First-principles data

| Crystal | Symmetry | Theory | Volume [Å³ per atom] |
|---|---|---|---|
| potassium manganese sulfide (KMnS₂) | C2/c | r²SCAN | 26.9 |